Calculated properties

Q: What does r2SCAN+rVV10 give for the reaction Hf(NMe2)4 → Hf(NMe2)3* + NMe2* (Hf(NMe2)4 = tetrakis(dimethylamido)hafnium) at a full inhibitor layer of iodoethane (bound by EtI → C2H4* + I* + ½ H2; 2.7 per nm²) on W(110) (clean surface) (1.48 nm² surface unit cell) (remark: not checked against measurements; from a constrained structure, not a true saddle; the inhibitors move aside, over an unknown barrier; the top may be a constrained point on the way into the layer)?
A: The transition-state energy (relative to the separated reactants) is 0.00 eV, the activation barrier (from the adsorbed state) is 0.82 eV and the shift of the transition-state energy by the inhibitor (inhibited less uninhibited surface, each at its best site) is 3.59 eV.

Q: What does DFT (r2SCAN) give for a Zn atom (bonded to 4 O; 3.47 Å from the defect) at an O vacancy (charge 0; the missing O was bonded to 1 In, 2 Ga and 1 Zn; nearest metals Ga at 1.6 Å, In at 1.6 Å, Zn at 1.9 Å, Ga at 3.2 Å and Ga at 3.2 Å) in amorphous In-Ga-Zn oxide (In:Ga:Zn = 1:2:1) (remark: not checked against measurements; a learned potential made the glass; includes a lasting rearrangement of the glass; with the core hole its sign may differ)?
A: The initial-state Zn 1s binding-energy shift (relative to its element's mean in the defect-free film) is -0.45 eV and the initial-state Zn 1s binding-energy shift (relative to the same atom without the defect) is -0.02 eV.

Task: estimate the HSE06 + Boltzmann transport with a constant mean free path result for Heusler YAg2In (r2SCAN-relaxed structure) (remark: the same calculation in r2SCAN missed its lab check; the mean Hall coefficient's sign depends on the scattering that is assumed).
Answer: ordinary weak-field Hall coefficient at 295 K (negative if electron-like) 0.409 ×10⁻¹⁰ m³/C

Task: estimate the (RPA+rSE)@PBEsol//r2SCAN+rVV10 result for the reaction O(surface) + 2 HF(g) → 2 F(surface) + H2O(g) on rearranged clean β-Ga2O3(010) following O → 2 F substitution at 0.7 sites/nm² (surface unit cell of 1.37 nm²) (remark: not checked against measurements; a rebuilt layer, which a real surface needn't reach).
Answer: mean reaction energy (from zero up to this coverage) -2.31 eV

Task: estimate the harmonic transition-state theory on optB88-vdW//rev-vdW-DF2 result for the reaction Ru(CH2CHCHCH2)(PhEt)* → Ru(CH2CHCHCH)(PhEt)* + H* on Ru(0001) precovered with 0.6 PhEt per nm² (1.59 nm² cell, PhEt: ethylbenzene) (remark: the same calculation in rev-vdW-DF2 missed its lab check on clean surfaces' barriers; may be too fast, as any rise to the separated fragments isn't counted).
Answer: log10 of the forward rate constant in s⁻¹ (200 °C) 10.6, log10 of the forward rate constant in s⁻¹ (300 °C) 11.1, log10 of the forward rate constant in s⁻¹ (400 °C) 11.4 and log10 of the reaction probability per collision from the gas (300 °C, if the layer doesn't block it) 0.0

Task: estimate the ωB97M-V/C-PCM//B3LYP-D4 result for the aqueous reaction Si(NH2)3-NHSiH3 + H3PO4 + H3O⁺ (Si–N cleavage, silicon nitride cluster model) (associative mechanism, 3 additional explicit waters, preformed etchant complex at 1 mol/L) (remark: this method missed its lab check).
Answer: Gibbs energy of the third intermediate relative to the separated reactants (adduct, 25 °C) -119.2 kJ/mol, Gibbs energy of the fourth transition state relative to the separated reactants (2 H transfers, 25 °C) -120.8 kJ/mol, Gibbs energy of the fourth intermediate relative to the separated reactants (adduct, 25 °C) -140.1 kJ/mol, Gibbs energy of the fifth transition state relative to the separated reactants (H transfer, 25 °C) -127.7 kJ/mol, Gibbs energy of the fifth intermediate relative to the separated reactants (adduct, 25 °C) -139.3 kJ/mol and Gibbs energy of the sixth transition state relative to the separated reactants (Si-N breaks, 25 °C) -107.3 kJ/mol

Task: estimate the HISS result for a Si dangling bond (backed by two Si and one O) near the interface of HfO2/SiO2 on Si(001) (0.5 Å into the Si from interface 4, the lower (001) face of Si against SiO2, Fermi level at the VBM of Si, against H2 molecules) (remark: one site in one model; not checked against measurements).
Answer: formation energy from the H-passivated site (charge +1) 1.09 eV, formation energy from the H-passivated site (charge 0) 1.44 eV and formation energy from the H-passivated site (charge -1) 2.89 eV

Q: What does B2GP-PLYP-D3(BJ)//ωB97X-D3(BJ) give for the gas-phase dissociative ionization e⁻ + MoO2Cl(NH2) → MoO2(NH2) + Cl⁺ + 2 e⁻ (remark: not checked against measurements)?
A: The thermochemical threshold energy at 0 K is 17.31 eV.

Task: estimate the HISS result for Bi(In) in c-In2O3 (6-fold O-coordinated In site, mean distance 2.19 Å, total magnetic moment 1 μB for q = +1 and 0 μB for q = 0) (remark: such barriers missed their lab check, and real ones can be far lower).
Answer: classical capture barrier from the configuration-coordinate curves (electron capture at charge +1) 0.07 eV and Marcus capture barrier (electron capture at charge +1) 0.06 eV

Q: What does HSE06 on r2SCAN geometries give for an O atom (bonded to 4 In; 2.99 Å from the defect) at an O vacancy (charge 0; the missing O was bonded to 3 In and 1 Zn; nearest metals Zn at 1.9 Å, In at 2.0 Å, In at 2.1 Å, In at 2.3 Å and In at 3.7 Å) in amorphous In-Ga-Zn oxide (In:Ga:Zn = 4:1:1) (remark: such values missed their lab check; a learned potential made the glass; it may ionize in a larger cell)?
A: The quadrupole coupling C_Q of ¹⁷O is 1.56 MHz.

Q: What does DFT-PBEsol give for Gd:ZrO2 in the antipolar Pbca phase, 6.25 cation% Gd, with compensating V_O on 1.56% of O sites (epitaxially strained to the (001) plane of the polar phase at -2% biaxial strain, in its own lowest-energy orientation, single Zr30Gd2O63 SQS) (remark: not checked against measurements)?
A: The energy relative to the polar Pca21 film is -35.2 meV per formula unit.

Q: What does harmonic transition-state theory on RPBE//rev-vdW-DF2 give for the F-transfer step from adsorbed MoF5 to the Mo(111) surface, MoF5* → MoF4* + F* (remark: it probably has a faster way to split; no saddle, as the path falls straight to the products; a reactant or product has no intact minimum; further bonds break past the saddle)?
A: The log10 of the reaction probability per collision from the gas (300 °C) is 0.0.